Within ωB97X-D3(BJ), gaseous BCl2(NEt2) (name: dichloro(diethylamino)borane) is found to have a B partial atomic charge (Hirshfeld) of 0.15 e, a Hirshfeld charge per Cl atom of -0.10 e and a Hirshfeld fragment charge q(NEt2) of 0.04 e.
An O atom (neighbours Zn at 1.86 Å (which has 3 O), Zn at 2.00 Å (4 O), Zn at 2.03 Å (4 O), In at 2.17 Å (5 O); 2.91 Å from the defect) at an O vacancy holding one H (charge +1; as H on metal; the missing O was bonded to 1 In and 2 Zn; nearest metals Zn at 1.9 Å, In at 2.1 Å, Zn at 2.4 Å, Zn at 3.0 Å and Zn at 3.0 Å) in amorphous In-Ga-Zn-O (In:Ga:Zn = 1:3:6) was studied in HSE06 ΔSCF on r2SCAN geometries (remark: not checked against measurements; a learned potential made the glass; without the cell's charged background, about 0.2 eV higher per unit of positive charge), where its O 1s BE shift vs. mean O BE of the defect-free film equals 0.61 eV.